Relaxed structures from a DFT study of interstitial H near the interface of Si3N4 on the polar faces of GaN

They can include metastable forms and reference structures, such as a clean host or a free molecule. Learned potentials proposed many of the starting structures, and made any amorphous part.

A periodic cell (Ga75H22N146Si50, charge -1), relaxed in r2SCAN:
293
Lattice="11.4786 0 0 -0.4415 11.4701 0 -0.2932 -0.2245 23.9293" pbc="T T T"
H 7.246 10.327 0.008
N 10.162 1.224 0.437
N 0.032 6.62 0.533
N 9.18 4.392 0.67
N 1.687 0.421 0.825
N 6.992 1.956 0.784
N 3.838 2.705 0.834
N 0.765 3.554 0.825
N 6.127 4.97 0.754
N 3.06 5.764 0.837
N 2.166 8.853 0.814
N 10.537 9.628 0.771
N 4.302 11.085 0.778
N 8.298 7.347 0.91
N 5.253 8.072 0.873
N 7.418 10.405 0.998
Ga 8.735 2.486 1.251
Ga 1.792 7.022 1.343
Ga 10.131 7.832 1.335
Ga 9.234 10.964 1.318
Ga 0.406 1.667 1.356
Ga 5.691 3.16 1.405
Ga 10.947 4.857 1.401
Ga 7.842 5.547 1.44
Ga 4.749 6.254 1.405
Ga 0.839 10.174 1.384
Ga 6.527 0.268 1.452
Ga 3.369 0.892 1.456
Ga 2.584 4.08 1.459
Ga 6.988 8.614 1.529
Ga 3.911 9.333 1.49
N 0.357 1.723 3.327
N 8.796 2.485 3.262
N 10.965 4.802 3.31
N 7.867 5.52 3.35
N 1.707 7.084 3.319
N 10.102 7.827 3.292
N 9.222 10.923 3.292
N 6.532 0.185 3.399
N 3.47 0.933 3.402
N 5.651 3.242 3.36
N 2.57 3.993 3.397
N 4.814 6.308 3.37
N 6.986 8.612 3.428
N 3.902 9.357 3.406
N 0.809 10.11 3.353
Ga 1.678 0.433 3.999
Ga 10.095 1.221 3.997
Ga 7.012 1.982 3.966
Ga 3.897 2.721 4.027
Ga 0.805 3.489 3.994
Ga 9.209 4.252 3.973
Ga 6.095 5.014 4.011
Ga 3.025 5.797 3.981
Ga -0.034 6.569 3.96
Ga 8.32 7.314 3.96
Ga 2.115 8.853 4.025
Ga 10.528 9.63 3.98
Ga 7.459 10.415 4.009
Ga 5.223 8.076 4.053
Ga 4.343 11.146 4.062
N 7.008 1.97 5.931
N 0.817 3.483 5.943
N 9.214 4.257 5.919
N 6.1 5.01 5.945
N 3.024 5.794 5.94
N -0.028 6.521 5.877
N 8.283 7.307 5.873
N 10.52 9.597 5.945
N 1.683 0.433 5.962
N 10.101 1.203 5.953
N 3.898 2.726 5.972
N 5.217 8.089 5.985
N 2.118 8.868 5.971
N 7.466 10.4 5.957
N 4.347 11.146 6.003
Ga 10.077 7.767 6.435
Ga 6.57 0.188 6.614
Ga 3.444 0.95 6.629
Ga 0.385 1.712 6.638
Ga 8.768 2.473 6.59
Ga 5.67 3.225 6.592
Ga 2.577 4.013 6.601
Ga 10.986 4.76 6.583
Ga 7.87 5.528 6.553
Ga 4.784 6.29 6.597
Ga 1.706 7.075 6.582
Ga 7.005 8.612 6.566
Ga 3.882 9.36 6.624
Ga 0.79 10.135 6.668
Ga 9.232 10.888 6.651
N 9.978 7.365 8.265
N 8.751 2.507 8.535
N 5.662 3.216 8.539
N 11.013 4.695 8.532
N 7.813 5.494 8.484
N 4.785 6.292 8.543
N 1.704 7.094 8.526
N 7.008 8.626 8.51
N 6.565 0.175 8.573
N 3.476 0.981 8.58
N 0.41 1.715 8.61
N 2.587 4.024 8.559
N 3.881 9.352 8.563
N 0.846 10.204 8.62
N 9.232 10.97 8.589
H 10.196 8.278 8.756
Ga 9.199 4.3 9.119
Ga -0.031 6.493 9.126
Ga 8.261 7.269 9.108
Ga 5.237 8.091 9.138
Ga 10.088 1.262 9.213
Ga 6.999 1.969 9.19
Ga 3.907 2.757 9.219
Ga 6.097 4.99 9.16
Ga 3.011 5.814 9.196
Ga 2.097 8.878 9.249
Ga 7.502 10.394 9.213
Ga 4.332 11.137 9.178
Ga 1.748 0.465 9.307
Ga 0.853 3.484 9.254
Ga 10.588 9.815 9.597
N 9.201 4.372 11.047
N -0.05 6.649 11.039
N 8.346 7.392 11.015
N 6.146 5.006 11.11
N 3.011 5.834 11.144
N 5.259 8.071 11.075
N 4.297 11.114 11.121
N 10.068 1.304 11.155
N 6.999 1.98 11.161
N 3.915 2.797 11.178
N 0.839 3.551 11.249
N 2.14 8.881 11.214
N 7.472 10.426 11.187
N 1.774 0.49 11.304
Ga 10.127 8.037 11.623
Ga 6.501 0.166 11.717
Ga 8.775 2.606 11.703
Ga 10.963 4.896 11.653
Ga 7.882 5.654 11.716
Ga 4.805 6.275 11.701
Ga 7.021 8.614 11.697
N 10.617 9.966 11.675
Ga 5.687 3.248 11.781
Ga 1.67 7.088 11.811
Ga 3.94 9.298 11.75
Ga 3.539 1.011 11.852
Ga 0.363 1.738 11.871
Ga 2.606 4.085 11.921
Ga 9.13 11.1 12.005
Ga 0.984 10.19 12.14
H 0.209 1.571 13.411
N 6.105 -0.007 13.547
H 3.913 1.196 13.474
N 8.927 2.972 13.566
N 10.796 5.209 13.588
N 8.075 5.789 13.638
N 5.013 6.115 13.601
N 10.001 7.814 13.576
N 6.993 8.293 13.588
N 1.407 7.154 13.741
N 2.953 4.284 13.802
N 4.079 8.681 13.753
N 5.58 3.164 13.858
N 9.002 0.044 13.996
H -0.013 4.545 14.002
N 1.652 9.846 14.028
H 6.55 3.398 14.1
Si 9.148 4.593 14.084
Si 8.421 7.438 14.122
H 4.28 9.622 14.128
Si -0.223 6.859 14.239
Si 5.512 7.617 14.191
Si 4.562 4.66 14.349
H 0.44 2.672 14.446
Si 5.526 1.329 14.532
Si 2.41 8.338 14.497
H 9.307 11.006 14.521
Si 6.936 11.212 14.645
Si 8.795 1.751 14.742
N 0.552 3.402 15.16
N 7.203 1.405 15.288
Si 2.176 3.908 15.264
Si 0.909 10.604 15.286
N 1.51 0.815 15.52
N 10.677 10.641 15.694
N 3.368 2.734 15.847
N 9.207 4.345 15.753
N 8.483 7.881 15.842
N 4.632 0.441 15.907
N 10.08 1.849 15.93
N 5.705 7.648 15.908
N 6.58 10.181 15.933
N -0.382 6.803 16.005
N 4.711 4.831 16.086
Si 10.614 3.469 16.173
N 2.814 8.033 16.189
Si -0.117 0.81 16.284
Si 3.014 1.174 16.286
H 9.057 5.136 16.364
N 1.957 5.256 16.399
Si 7.047 8.595 16.431
Si 9.81 7.595 16.887
Si 4.389 7.923 16.908
N 1.297 10.038 16.93
Si 5.26 10.862 16.918
H 6.4 2.038 17.04
Si 4.539 3.337 16.975
Si 0.502 5.762 17.142
Si 3.453 5.392 17.2
Si -0.36 10.204 17.315
N 4.256 9.569 17.547
N 11.075 4.216 17.614
Si 2.519 9.159 17.612
N 5.691 2.349 17.713
H 6.813 6.043 17.827
N 2.59 1.351 17.934
N 10.307 8.917 17.947
N -0.15 0.323 18.012
N 9.399 6.441 18.079
N 4.077 6.689 18.106
N 7.095 8.764 18.149
N 6.858 0.117 18.173
N 3.499 3.998 18.197
H 2.038 0.612 18.343
H 8.748 2.138 18.644
N 0.608 6.747 18.587
Si 7.929 5.99 18.783
Si 2.67 2.731 18.934
Si 7.374 10.356 18.878
Si 10.063 3.886 19.047
Si 5.92 1.27 19.144
N 9.639 2.205 19.13
N 8.354 4.425 19.327
N 2.115 8.838 19.347
Si 10.359 0.684 19.424
Si 10.568 6.511 19.364
N 8.979 10.668 19.51
Si 10.111 9.292 19.648
Si 6.505 8.121 19.713
Si 4.28 6.27 19.825
N 4.979 -0.068 19.949
Si 1.607 7.26 19.944
N 1.291 3.021 19.959
N 3.803 2.3 20.128
N 10.926 4.977 20.073
N 5.429 4.895 20.166
N 7.499 6.854 20.24
N 2.567 5.852 20.272
N 9.901 7.764 20.318
N 4.899 7.917 20.275
N 6.639 9.749 20.314
N 6.399 2.47 20.361
Si 7.114 4.036 20.427
N 2.144 0.31 20.508
Si 1.121 4.647 20.608
N -0.026 9.881 20.604
Si 1.721 10.055 20.588
Si 3.777 0.737 20.793
Si 4.895 3.361 20.753
Si 4.783 9.732 20.802
Si 1.131 1.59 21.049
N 10.991 0.927 21.136
H -0.383 10.699 21.115
Si 8.694 7.362 21.465
H 0.167 8.224 21.524
N 0.706 7.359 21.563
N 3.141 9.869 21.679
Si 7.261 10.087 21.913
N 8.364 0.278 22.144
N 7.363 4.294 22.165
N 0.772 4.82 22.316
N 8.205 8.738 22.314
N 4.517 3.629 22.41
N 9.545 6.016 22.356
N 5.532 10.142 22.402
H 7.567 0.812 22.512
N 4.081 0.932 22.47
Si 9.805 1.25 22.501
N 1.679 2.293 22.53
N 10.123 3.025 22.511
H 5.498 6.112 22.558
Si -0.165 6.228 22.645
Si 8.969 4.385 22.828
Si 5.786 4.714 22.937
Si 3.429 2.397 23.044
Si 0.383 3.342 23.036
Si 4.053 10.821 22.96
H 1.933 8.639 23.722
H 10.175 9.394 23.68
H 7.954 7.273 23.828
H 4.985 7.9 23.783

A periodic cell (Ga75H22N146Si50, net moment 1 μB), relaxed in r2SCAN:
293
Lattice="11.4786 0 0 -0.4415 11.4701 0 -0.2932 -0.2245 23.9293" pbc="T T T"
H 7.241 10.304 0.018
N 10.162 1.231 0.44
N 0.034 6.628 0.54
N 9.185 4.403 0.683
N 1.688 0.433 0.835
N 6.995 1.965 0.793
N 3.841 2.714 0.836
N 0.764 3.566 0.833
N 6.133 4.98 0.761
N 2.17 8.857 0.823
N 10.54 9.635 0.775
N 4.305 11.091 0.779
N 3.06 5.776 0.858
N 8.305 7.355 0.922
N 5.266 8.078 0.886
N 7.418 10.405 1.006
Ga 8.739 2.498 1.249
Ga 10.136 7.839 1.341
Ga 9.234 10.972 1.31
Ga 6.531 0.274 1.445
Ga 3.375 0.901 1.45
Ga 0.404 1.679 1.354
Ga 5.694 3.171 1.405
Ga 10.952 4.874 1.415
Ga 4.754 6.261 1.408
Ga 1.787 7.029 1.358
Ga 0.843 10.183 1.377
Ga 2.585 4.086 1.46
Ga 7.847 5.56 1.455
Ga 3.919 9.338 1.486
Ga 7 8.615 1.552
N 0.356 1.742 3.33
N 8.798 2.504 3.266
N 10.969 4.831 3.334
N 1.695 7.089 3.343
N 10.107 7.846 3.302
N 9.222 10.938 3.29
N 6.535 0.197 3.398
N 3.478 0.948 3.398
N 5.657 3.26 3.365
N 2.572 4.002 3.402
N 7.877 5.548 3.374
N 4.818 6.317 3.378
N 3.912 9.364 3.404
N 0.817 10.124 3.352
N 7.003 8.614 3.456
Ga 1.684 0.453 3.977
Ga 10.094 1.236 3.987
Ga 7.015 1.996 3.957
Ga 3.903 2.735 4.023
Ga 0.805 3.509 3.993
Ga 9.213 4.267 3.978
Ga 6.104 5.03 4.016
Ga 3.027 5.806 3.976
Ga -0.05 6.601 4.006
Ga 8.351 7.334 4.007
Ga 2.124 8.861 4.011
Ga 10.532 9.647 3.964
Ga 7.459 10.427 4.002
Ga 5.231 8.083 4.052
Ga 4.346 11.157 4.051
N 1.692 0.465 5.946
N 7.01 1.987 5.928
N 0.811 3.511 5.949
N 9.217 4.274 5.929
N 3.026 5.804 5.939
N 8.339 7.342 5.945
N 10.531 9.647 5.923
N 10.096 1.222 5.952
N 3.905 2.744 5.973
N 6.116 5.032 5.957
N -0.064 6.581 5.951
N 5.227 8.096 5.986
N 2.133 8.875 5.958
N 7.458 10.414 5.955
N 4.346 11.159 5.995
Ga 6.563 0.207 6.596
Ga 3.449 0.967 6.616
Ga 0.382 1.733 6.619
Ga 8.766 2.491 6.583
Ga 5.676 3.244 6.588
Ga 2.579 4.024 6.595
Ga 10.982 4.789 6.586
Ga 7.886 5.552 6.559
Ga 4.786 6.3 6.596
Ga 1.715 7.085 6.582
Ga 10.101 7.875 6.58
Ga 7.005 8.624 6.572
Ga 3.895 9.371 6.608
Ga 0.813 10.157 6.595
Ga 9.221 10.908 6.608
N 8.763 2.494 8.536
N 5.671 3.237 8.54
N 10.994 4.791 8.539
N 7.88 5.561 8.496
N 4.792 6.289 8.543
N 1.726 7.081 8.52
N 10.089 7.891 8.52
N 6.995 8.628 8.517
N 3.891 9.357 8.549
N 6.554 0.193 8.557
N 3.454 0.972 8.571
N 0.391 1.733 8.593
N 2.58 4.018 8.554
N 0.832 10.182 8.553
N 9.226 10.901 8.571
Ga 9.208 4.299 9.125
Ga -0.055 6.604 9.131
Ga 8.329 7.351 9.114
Ga 5.234 8.084 9.139
Ga 10.091 1.223 9.195
Ga 6.997 1.978 9.185
Ga 3.903 2.753 9.213
Ga 0.836 3.517 9.238
Ga 6.131 5.017 9.154
Ga 3.017 5.8 9.194
Ga 2.127 8.864 9.216
Ga 7.451 10.395 9.187
Ga 4.322 11.141 9.171
Ga 1.714 0.455 9.276
Ga 10.568 9.666 9.275
H 0.337 8.469 10.11
N 9.198 4.339 11.05
N 8.351 7.378 11.032
N 10.064 1.247 11.135
N 6.145 4.986 11.106
N 3.01 5.8 11.141
N -0.059 6.616 11.069
N 5.253 8.047 11.076
N 4.282 11.098 11.108
N 6.995 1.962 11.154
N 3.9 2.758 11.168
N 0.833 3.522 11.237
N 2.168 8.837 11.198
N 7.43 10.396 11.156
N 1.723 0.427 11.263
N 10.543 9.761 11.357
Ga 6.479 0.158 11.712
Ga 8.774 2.566 11.697
Ga 10.96 4.849 11.659
Ga 7.875 5.624 11.714
Ga 4.801 6.252 11.703
Ga 10.091 7.899 11.742
Ga 7.005 8.588 11.702
Ga 5.671 3.22 11.772
Ga 1.684 7.045 11.824
Ga 3.952 9.289 11.759
Ga 3.495 0.966 11.859
Ga 0.354 1.707 11.85
Ga 2.607 4.051 11.921
Ga 9.118 11.013 11.883
Ga 0.935 10.109 12.026
H 3.773 1.121 13.442
H 0.212 1.517 13.388
N 6.103 -0.011 13.544
N 8.945 2.947 13.551
N 10.795 5.193 13.59
N 8.083 5.772 13.632
N 5.013 6.099 13.6
N 10 7.812 13.637
N 6.987 8.277 13.593
N 1.405 7.122 13.743
N 4.065 8.678 13.749
N 2.951 4.27 13.797
N 9.024 -0.008 13.937
N 5.579 3.131 13.861
H -0.014 4.528 14.009
N 1.573 9.811 13.965
H 6.551 3.378 14.085
Si 9.149 4.568 14.083
H 4.269 9.614 14.135
Si 8.402 7.414 14.152
Si 5.5 7.605 14.195
Si -0.215 6.829 14.268
Si 4.558 4.644 14.353
H 0.447 2.652 14.452
Si 2.388 8.331 14.484
H 9.324 10.963 14.482
Si 5.592 1.321 14.57
Si 6.957 11.168 14.619
Si 8.832 1.71 14.713
N 0.552 3.391 15.152
N 7.251 1.368 15.278
Si 2.176 3.897 15.265
Si 0.895 10.59 15.257
N 1.519 0.798 15.506
N 10.669 10.635 15.68
N 3.368 2.728 15.845
N 9.203 4.321 15.75
N 4.654 0.446 15.901
N 10.094 1.829 15.91
N 5.696 7.639 15.907
N 8.47 7.851 15.859
N 6.589 10.165 15.926
N -0.385 6.781 16.017
N 4.711 4.823 16.085
Si 10.614 3.452 16.174
N 2.806 8.033 16.172
Si -0.105 0.797 16.282
Si 3.02 1.167 16.278
H 9.044 5.11 16.363
N 1.954 5.246 16.396
Si 7.04 8.58 16.443
Si 9.807 7.577 16.9
Si 4.378 7.918 16.902
N 1.29 10.02 16.899
Si 5.271 10.855 16.918
Si 4.539 3.331 16.978
H 6.423 2.049 17.061
Si 3.45 5.384 17.201
Si 0.503 5.743 17.154
Si -0.363 10.19 17.301
N 4.25 9.568 17.532
N 11.075 4.2 17.614
Si 2.513 9.158 17.604
N 5.696 2.35 17.717
H 6.813 6.036 17.837
N 2.595 1.341 17.927
N 10.304 8.907 17.943
N -0.144 0.308 18.005
N 9.399 6.426 18.09
N 4.067 6.687 18.101
N 6.857 0.111 18.172
N 3.498 3.991 18.195
N 7.088 8.758 18.154
H 2.056 0.597 18.343
N 0.608 6.738 18.59
H 8.743 2.129 18.655
Si 7.929 5.982 18.795
Si 2.672 2.721 18.934
Si 7.374 10.351 18.881
Si 5.916 1.265 19.15
N 9.644 2.196 19.122
Si 10.064 3.876 19.052
N 8.357 4.416 19.335
N 2.11 8.841 19.338
Si 10.364 0.676 19.421
Si 10.569 6.502 19.374
N 8.981 10.662 19.506
Si 10.113 9.287 19.647
Si 6.505 8.116 19.721
Si 4.28 6.267 19.825
Si 1.608 7.259 19.943
N 4.979 -0.074 19.951
N 1.298 3.018 19.962
N 3.813 2.292 20.12
N 10.93 4.968 20.076
N 5.431 4.893 20.165
N 7.501 6.852 20.249
N 2.568 5.85 20.272
N 9.902 7.761 20.32
N 4.897 7.914 20.273
N 6.642 9.746 20.318
N 6.402 2.464 20.367
Si 7.118 4.027 20.436
N 2.144 0.311 20.509
Si 1.127 4.644 20.612
N -0.026 9.88 20.6
Si 1.72 10.055 20.586
Si 3.778 0.732 20.795
Si 4.897 3.359 20.754
Si 4.783 9.729 20.804
N 10.991 0.928 21.136
Si 1.132 1.59 21.054
H -0.385 10.694 21.116
Si 8.697 7.364 21.472
H 0.168 8.226 21.522
N 0.708 7.361 21.563
N 3.14 9.869 21.679
Si 7.263 10.088 21.917
N 8.365 0.279 22.146
N 7.366 4.294 22.173
N 0.777 4.823 22.321
N 8.208 8.74 22.321
N 4.519 3.632 22.412
N 9.549 6.02 22.363
N 5.533 10.141 22.405
H 7.565 0.818 22.5
N 4.08 0.934 22.472
Si 9.805 1.254 22.499
N 1.677 2.295 22.536
N 10.123 3.029 22.518
H 5.499 6.116 22.56
Si -0.16 6.232 22.648
Si 8.971 4.39 22.836
Si 5.789 4.718 22.941
Si 3.43 2.401 23.044
Si 0.383 3.347 23.041
Si 4.054 10.822 22.959
H 1.936 8.63 23.731
H 10.174 9.395 23.683
H 7.956 7.284 23.84
H 5.011 7.908 23.796

A periodic cell (Ga75H22N146Si50, net moment 1 μB), relaxed in r2SCAN:
293
Lattice="11.4786 0 0 -0.4415 11.4701 0 -0.2932 -0.2245 23.9293" pbc="T T T"
H 7.233 10.326 0.012
N 10.161 1.231 0.44
N 0.032 6.625 0.538
N 9.182 4.399 0.676
N 1.687 0.43 0.83
N 6.993 1.963 0.792
N 3.838 2.711 0.836
N 0.764 3.561 0.83
N 6.129 4.977 0.757
N 3.06 5.77 0.846
N 2.168 8.857 0.815
N 10.537 9.634 0.773
N 4.303 11.091 0.781
N 8.3 7.352 0.916
N 5.257 8.077 0.878
N 7.415 10.409 1.001
Ga 8.737 2.495 1.249
Ga 1.791 7.028 1.344
Ga 10.132 7.837 1.333
Ga 9.231 10.972 1.307
Ga 6.527 0.274 1.449
Ga 0.404 1.674 1.353
Ga 5.691 3.168 1.403
Ga 10.948 4.865 1.405
Ga 7.843 5.553 1.444
Ga 4.751 6.26 1.403
Ga 0.842 10.181 1.373
Ga 3.371 0.899 1.452
Ga 2.584 4.084 1.457
Ga 6.99 8.618 1.532
Ga 3.914 9.338 1.487
N 0.356 1.732 3.33
N 8.796 2.499 3.268
N 10.966 4.815 3.32
N 1.705 7.09 3.325
N 10.103 7.84 3.297
N 0.815 10.119 3.348
N 9.218 10.936 3.287
N 6.532 0.195 3.4
N 3.472 0.943 3.402
N 5.652 3.252 3.362
N 2.571 3.999 3.399
N 7.869 5.534 3.36
N 4.815 6.315 3.373
N 6.99 8.618 3.435
N 3.906 9.363 3.406
Ga 1.681 0.444 3.987
Ga 10.092 1.233 3.99
Ga 7.012 1.993 3.959
Ga 3.899 2.729 4.023
Ga 0.806 3.499 3.988
Ga 9.21 4.264 3.976
Ga 6.096 5.022 4.008
Ga 3.026 5.803 3.974
Ga -0.036 6.582 3.968
Ga 8.327 7.325 3.969
Ga 5.225 8.082 4.048
Ga 2.119 8.859 4.014
Ga 10.531 9.649 3.951
Ga 7.455 10.424 3.999
Ga 4.343 11.154 4.055
N 7.009 1.982 5.93
N 0.819 3.492 5.943
N 9.217 4.275 5.931
N 6.1 5.021 5.948
N 3.022 5.799 5.94
N -0.04 6.553 5.898
N 8.306 7.331 5.894
N 10.53 9.65 5.924
N 1.688 0.446 5.959
N 10.096 1.218 5.954
N 3.901 2.734 5.973
N 5.221 8.094 5.984
N 2.124 8.874 5.966
N 7.46 10.41 5.954
N 4.345 11.155 5.998
Ga 10.099 7.861 6.423
Ga 7.86 5.543 6.55
Ga 6.564 0.202 6.602
Ga 3.446 0.959 6.622
Ga 0.384 1.72 6.628
Ga 8.765 2.489 6.585
Ga 5.67 3.233 6.59
Ga 2.581 4.017 6.597
Ga 10.999 4.767 6.577
Ga 4.781 6.297 6.595
Ga 1.711 7.081 6.578
Ga 7.002 8.621 6.562
Ga 3.889 9.368 6.613
Ga 0.807 10.146 6.635
Ga 9.218 10.909 6.622
H 9.744 6.4 7.902
N 9.971 7.333 8.267
N 8.756 2.494 8.537
N 5.659 3.221 8.54
N 11.017 4.734 8.546
N 7.833 5.529 8.5
N 4.788 6.29 8.543
N 1.729 7.095 8.527
N 6.989 8.639 8.511
N 6.556 0.188 8.564
N 3.455 0.966 8.577
N 0.399 1.71 8.602
N 2.584 4.018 8.558
N 3.885 9.359 8.553
N 0.82 10.159 8.603
N 9.225 10.922 8.578
Ga 9.201 4.288 9.133
Ga 8.251 7.34 9.147
Ga 5.225 8.088 9.14
Ga 10.089 1.24 9.207
Ga 6.993 1.975 9.19
Ga 3.9 2.747 9.218
Ga 0.848 3.487 9.249
Ga 6.106 4.996 9.16
Ga 3.021 5.8 9.199
Ga 0.012 6.55 9.167
Ga 2.125 8.869 9.239
Ga 7.464 10.402 9.205
Ga 4.326 11.141 9.178
Ga 1.726 0.447 9.299
Ga 10.567 9.759 9.443
N 8.352 7.399 11.041
N 10.066 1.269 11.146
N 9.201 4.358 11.054
N 6.143 4.997 11.111
N 3.007 5.817 11.145
N -0.053 6.655 11.065
N 5.254 8.06 11.077
N 4.288 11.105 11.116
N 6.997 1.973 11.159
N 3.904 2.775 11.174
N 0.834 3.539 11.246
N 2.146 8.856 11.198
N 7.449 10.414 11.174
N 1.742 0.454 11.284
N 10.583 9.846 11.491
Ga 6.486 0.166 11.72
Ga 8.775 2.584 11.704
Ga 10.964 4.88 11.658
Ga 7.875 5.638 11.721
Ga 4.802 6.264 11.708
Ga 10.108 7.96 11.715
Ga 7.004 8.61 11.715
Ga 5.675 3.232 11.782
Ga 1.684 7.072 11.828
Ga 3.939 9.293 11.757
Ga 3.513 0.986 11.865
Ga 0.357 1.724 11.865
Ga 2.607 4.066 11.927
Ga 9.125 11.051 11.95
Ga 0.959 10.144 12.082
H 0.206 1.533 13.401
H 3.822 1.149 13.455
N 6.107 -0.004 13.551
N 8.941 2.96 13.559
N 10.798 5.205 13.589
N 8.081 5.781 13.636
N 5.014 6.108 13.604
N 10.001 7.816 13.622
N 6.989 8.286 13.598
N 1.407 7.139 13.748
N 2.954 4.279 13.802
N 4.07 8.682 13.751
N 5.581 3.144 13.864
N 9.02 0.013 13.964
H -0.011 4.538 14.006
N 1.606 9.829 13.993
H 6.552 3.388 14.093
Si 9.152 4.581 14.086
Si 8.409 7.425 14.148
H 4.273 9.62 14.133
Si 5.503 7.612 14.2
Si -0.216 6.843 14.265
Si 4.56 4.653 14.357
H 0.446 2.661 14.454
Si 2.398 8.337 14.496
H 9.321 10.984 14.508
Si 5.573 1.329 14.566
Si 6.952 11.187 14.635
Si 8.821 1.73 14.729
N 0.553 3.399 15.155
N 7.237 1.385 15.287
Si 2.177 3.904 15.269
Si 0.902 10.6 15.272
N 1.517 0.808 15.514
N 10.674 10.641 15.687
N 3.37 2.733 15.847
N 9.207 4.333 15.753
N 4.648 0.447 15.906
N 10.092 1.84 15.921
N 5.699 7.646 15.911
N 8.475 7.863 15.857
N 6.587 10.173 15.932
N -0.383 6.791 16.017
N 4.712 4.829 16.089
Si 10.617 3.462 16.177
N 2.81 8.036 16.182
Si -0.107 0.804 16.288
Si 3.019 1.173 16.284
H 9.048 5.12 16.368
N 1.956 5.253 16.399
Si 7.043 8.587 16.444
Si 9.809 7.585 16.9
Si 4.382 7.922 16.91
N 1.293 10.03 16.913
Si 5.268 10.86 16.924
Si 4.541 3.336 16.981
H 6.419 2.05 17.059
Si 3.451 5.389 17.204
Si 0.504 5.752 17.154
Si -0.361 10.197 17.309
N 4.252 9.571 17.541
N 11.077 4.208 17.617
Si 2.515 9.162 17.612
N 5.695 2.352 17.719
H 6.814 6.041 17.834
N 2.593 1.347 17.931
N 10.306 8.912 17.947
N -0.145 0.315 18.011
N 9.4 6.432 18.089
N 4.071 6.69 18.106
N 6.858 0.115 18.176
N 3.498 3.996 18.198
N 7.091 8.762 18.156
H 2.048 0.605 18.343
N 0.609 6.744 18.592
H 8.743 2.135 18.656
Si 7.929 5.986 18.793
Si 2.672 2.726 18.937
Si 7.374 10.354 18.884
N 9.643 2.201 19.127
Si 10.064 3.881 19.053
Si 5.917 1.268 19.151
N 8.356 4.42 19.333
N 2.112 8.842 19.344
Si 10.362 0.68 19.424
Si 10.569 6.507 19.373
N 8.98 10.666 19.51
Si 6.505 8.119 19.721
Si 10.112 9.29 19.651
Si 4.28 6.269 19.829
Si 1.608 7.26 19.946
N 4.979 -0.072 19.953
N 1.296 3.02 19.963
N 3.811 2.295 20.123
N 10.929 4.972 20.078
N 5.43 4.894 20.168
N 7.5 6.853 20.247
N 2.568 5.852 20.274
N 9.902 7.764 20.321
N 4.898 7.916 20.277
N 6.641 9.748 20.32
N 6.401 2.467 20.368
Si 7.116 4.031 20.433
N 2.144 0.311 20.509
Si 1.126 4.646 20.612
N -0.026 9.882 20.605
Si 1.72 10.057 20.589
Si 3.777 0.735 20.796
Si 4.897 3.36 20.755
Si 4.783 9.731 20.806
N 10.991 0.929 21.137
Si 1.132 1.591 21.053
H -0.385 10.697 21.119
Si 8.695 7.364 21.47
H 0.167 8.226 21.525
N 0.707 7.361 21.565
N 3.14 9.87 21.682
Si 7.263 10.088 21.918
N 8.365 0.279 22.146
N 7.364 4.295 22.171
N 0.775 4.823 22.321
N 8.207 8.739 22.321
N 4.517 3.632 22.412
N 9.547 6.019 22.361
N 5.532 10.143 22.407
H 7.564 0.819 22.499
N 4.08 0.934 22.472
Si 9.804 1.254 22.498
N 1.678 2.295 22.534
N 10.123 3.028 22.515
H 5.499 6.117 22.559
Si -0.162 6.231 22.646
Si 8.97 4.388 22.831
Si 5.787 4.718 22.937
Si 3.429 2.401 23.044
Si 0.383 3.345 23.038
Si 4.053 10.823 22.96
H 1.937 8.638 23.722
H 10.17 9.396 23.681
H 7.955 7.28 23.834
H 4.992 7.906 23.787
